ordered MgSe0.2S0.8 (No. 166) was studied in DFT (r2SCAN), where its crystal density equals 3.01 g/cc, its energy relative to competing phases equals 11 meV atom⁻¹ and its cohesive energy equals 3.92 eV per atom. Within r2SCAN+rVV10, BaIn2Te4 (barium indium telluride) (No. 97) is found to have a crystal density of 5.57 g/cc, an energy relative to competing phases of 12 meV atom⁻¹ and a cohesive energy of 3.45 eV per atom. Within r2SCAN+rVV10, Ge7RhTe16 (No. 5) is found to have a crystal density of 5.70 g/cc, an energy relative to competing phases of 98 meV atom⁻¹, a cohesive energy of 3.10 eV per atom and an electronic DOS g(EF) of 0.10 per eV per atom. Within DFT (r2SCAN), Pb15CuZr16O48 (lead copper zirconium oxide) (No. 1) is found to have a crystal density of 7.68 g/cc, an energy relative to competing phases of 43 meV atom⁻¹ and a cohesive energy of 6.11 eV per atom. aluminum monosulfide (No. 160) was studied in DFT (r2SCAN), where its crystal density equals 2.16 g/cc, its energy relative to competing phases equals 18 meV atom⁻¹ and its cohesive energy equals 4.29 eV per atom. Within DFT (r2SCAN), Ca7CuPt24O48 (calcium copper platinum oxide) (No. 65) is found to have a crystal density of 10.21 g/cc, an energy relative to competing phases of -1 meV atom⁻¹ and a cohesive energy of 4.81 eV per atom. AuInSe2 (gold indium selenide) (No. 121) was studied in DFT (r2SCAN), where its crystal density equals 6.74 g/cc, its energy relative to competing phases equals -9 meV atom⁻¹ and its cohesive energy equals 3.19 eV per atom. Al4CdP4Se (No. 160) was studied in DFT (r2SCAN), where its crystal density equals 3.22 g/cc, its energy relative to competing phases equals 32 meV atom⁻¹ and its cohesive energy equals 3.87 eV per atom. AsCl5Cs2 (No. 107) was studied in r2SCAN+rVV10, where its crystal density equals 3.23 g/cc, its energy relative to competing phases equals 37 meV atom⁻¹ and its cohesive energy equals 3.04 eV per atom. BaGd2Mn2O7 (barium gadolinium manganese oxide) (No. 136) was studied in DFT (r2SCAN), where its crystal density equals 7.31 g/cc, its energy relative to competing phases equals 4 meV atom⁻¹, its cohesive energy equals 6.02 eV per atom and its electronic DOS g(EF) equals 0.09 per eV per atom. Within DFT (r2SCAN), ordered Mg0.2Hg0.8Te (No. 119) is found to have a crystal density of 6.92 g/cc, an energy relative to competing phases of 6 meV atom⁻¹ and a cohesive energy of 1.86 eV per atom. intermetallic Sc2Mg2Pd (No. 139) was studied in DFT (r2SCAN), where its crystal density equals 3.85 g/cc, its energy relative to competing phases equals 23 meV atom⁻¹, its cohesive energy equals 3.50 eV per atom and its electronic DOS g(EF) equals 0.46 per eV per atom. Within r2SCAN+rVV10, CuInSnS4 (copper indium tin sulfide) (No. 91) is found to have a crystal density of 4.93 g/cc, an energy relative to competing phases of -29 meV atom⁻¹ and a cohesive energy of 3.82 eV per atom. As measured, CuInSnS4 (cubic, Fd-3m) has a density of 4.906 g/cm³ (calculated from X-ray cell). Within r2SCAN+rVV10, Ag2InGaO4 (silver indium gallium oxide) (No. 10) is found to have a crystal density of 7.32 g/cc, an energy relative to competing phases of 27 meV atom⁻¹ and a cohesive energy of 4.27 eV per atom. Within DFT (r2SCAN), wurtzite ZnTe (P63mc) is found to have a crystal density of 5.61 g/cc, an energy relative to competing phases of 6 meV atom⁻¹ and a cohesive energy of 2.43 eV per atom. When ZnTe (F-43m) is measured, the cohesive energy is 2.25 eV per atom (298 K). When ZnTe (zincblende, F-43m) is measured, the density is 5.6 g/cm³ (300 K). Within DFT (r2SCAN), V6CoSi (vanadium cobalt silicide) (No. 200) (spin polarisation off) is found to have a crystal density of 6.50 g/cc, a cohesive energy of 4.98 eV per atom and an electronic DOS g(EF) of 1.268 per eV per atom. Within r2SCAN+rVV10, GeSSc2 (No. 141) is found to have a crystal density of 4.20 g/cc, an energy relative to competing phases of 7 meV atom⁻¹, a cohesive energy of 5.46 eV per atom and an electronic DOS g(EF) of 0.16 per eV per atom. Within DFT (r2SCAN), intermetallic Sr3Cu4Ag4 (No. 71) is found to have a crystal density of 6.37 g/cc, an energy relative to competing phases of 97 meV atom⁻¹, a cohesive energy of 3.04 eV per atom and an electronic DOS g(EF) of 0.33 per eV per atom. Ca7NbSi4O17F (Pc) was studied in DFT (r2SCAN), where its crystal density equals 3.29 g/cc, its energy relative to competing phases equals -11 meV atom⁻¹ and its cohesive energy equals 6.31 eV per atom. In the lab, Ca7NbSi4O17F (Pc) shows a density of 3.3 g/cm³ (niocalite, calculated from X-ray cell). Within r2SCAN+rVV10, stannite BeCu2Se4Sn is found to have a crystal density of 5.58 g/cc, an energy relative to competing phases of 31 meV atom⁻¹, a cohesive energy of 3.77 eV per atom and an electronic DOS g(EF) of 0.02 per eV per atom. Within DFT (r2SCAN), rhombohedral arsenic telluride (spin polarisation off) is found to have a crystal density of 5.99 g/cc and a cohesive energy of 2.48 eV per atom. In experiments on As2Te3 (C2/m), the cohesive energy is 2.64 eV per atom (heats of formation). In experiments on As2Te3 (monoclinic, C2/m), the density is 6.25 g/cm³. Within DFT (r2SCAN), Ba2O6SrTe (No. 148) is found to have a crystal density of 6.12 g/cc, an energy relative to competing phases of -45 meV atom⁻¹ and a cohesive energy of 5.08 eV per atom. Rb2Ti2Se5 (C2/c) was studied in r2SCAN+rVV10, where its crystal density equals 4.30 g/cc, its energy relative to competing phases equals 31 meV atom⁻¹ and its cohesive energy equals 4.16 eV per atom. Within r2SCAN+rVV10, intermetallic TiRh3Zn2 (No. 164) is found to have a crystal density of 10.00 g/cc, an energy relative to competing phases of 18 meV atom⁻¹, a cohesive energy of 5.01 eV per atom and an electronic DOS g(EF) of 0.34 per eV per atom. Dy2InTe (Cmcm) was studied in DFT (r2SCAN), where its crystal density equals 8.31 g/cc, its energy relative to competing phases equals -25 meV atom⁻¹ and its electronic DOS g(EF) equals 0.45 per eV per atom. Within r2SCAN+rVV10, intermetallic Cu8Zn3 (No. 12) is found to have a crystal density of 9.01 g/cc, a cohesive energy of 3.54 eV per atom and an electronic DOS g(EF) of 0.275 per eV per atom. Within DFT (r2SCAN), TlBaAg2Te4 (thallium barium silver telluride) (No. 107) is found to have a crystal density of 7.07 g/cc, an energy relative to competing phases of 2 meV atom⁻¹, a cohesive energy of 3.03 eV per atom and an electronic DOS g(EF) of 0.22 per eV per atom. Within DFT (r2SCAN), Cr2MnFeAl2 (P4mm) is found to have a crystal density of 5.42 g/cc, an energy relative to competing phases of 91 meV atom⁻¹, a cohesive energy of 3.80 eV per atom and an electronic DOS g(EF) of 0.62 per eV per atom. Fe5Si (iron silicide) (No. 164) was studied in DFT (r2SCAN), where its crystal density equals 7.42 g/cc, its energy relative to competing phases equals 1 meV atom⁻¹, its cohesive energy equals 4.82 eV per atom and its electronic DOS g(EF) equals 0.64 per eV per atom. Bi24RuTe23Se24 (Cm) was studied in r2SCAN+rVV10, where its crystal density equals 7.23 g/cc, its energy relative to competing phases equals 103 meV atom⁻¹, its cohesive energy equals 2.88 eV per atom and its electronic DOS g(EF) equals 0.16 per eV per atom. In7V8WO28 (C2) was studied in r2SCAN+U, where its crystal density equals 5.22 g/cc and its energy relative to competing phases equals 72 meV atom⁻¹. RuGe4 (ruthenium germanide) (No. 140) was studied in DFT (r2SCAN), where its crystal density equals 7.27 g/cc, its energy relative to competing phases equals 222 meV atom⁻¹, its cohesive energy equals 4.30 eV per atom and its electronic DOS g(EF) equals 0.44 per eV per atom.